Computed values

r2SCAN meta-GGA run on BaZnBr4 (space group Pnna) finished: volume = 33.5 Å³ per atom
r²SCAN+rVV10 run on HoZrSb (space group I4/mmm) finished: volume = 24.8 Å³ per atom